DFT results

## β-Si3N4, oxygen atom occupying a nitrogen lattice site complexed with interstitial oxygen (O_N–O_i), charge 0, spin 1/2, on the N site with 3 Si at a mean 1.73 Å, about Cs symmetry, nucleus: N with 3 Si at 1.71 to 1.74 Å, 2.58 Å from the atom with the most spin
HSE06 results
a_iso(¹⁴N): 0.72 MHz
dipolar hyperfine coupling T of ¹⁴N (A∥ = A_iso + 2T): 2.53 MHz
quadrupolar coupling constant C_Q for nitrogen-14: -2.03 MHz
EFG asymmetry parameter η: 0.22
spin-up minus spin-down electron count in the atom's Voronoi cell: 0.039 electrons
atomic s spin population ρ_s (PAW sphere): 0.001 electrons